First-principles data

amorphous phase of InGaZnO4 (3 K/ps quench), O atom (bonded to 1 In and 2 Ga at 1.85 to 2.19 Å) (the higher in coupling of 2 such), pristine structure from quench run 5 | r2SCAN with semicore states (remark: such values missed their lab check; a learned potential made the glass) | nuclear quadrupole coupling constant C_Q of ¹⁷O 5.70 MHz